First-principles data

MgTlF₃ (Pm3̄m, No. 221) by DFT-PBEsol → volume per atom 13.5 Å³/atom
Hf₂GaC (P6₃/mmc, No. 194) by LAK → DOS near E_F (about ±0.2 eV) 0.262 states/eV per atom
ZrAuPb (P6̄m2, No. 187), lattice fixed to that of ZrAuGa by v2-sregTM → DOS near E_F (about ±0.4 eV) 0.537 states/eV per atom
FrPtO₂ (Cmcm, No. 63) by DFT-r2SCAN → cell parameter a 5.556 Å, lattice parameter b 12.35 Å, length of lattice vector c 6.079 Å, mass per unit volume 7.165 g/cc, average nearest-neighbor distance 2.239 Å, average distance from Pt to its 4 nearest neighbors 1.966 Å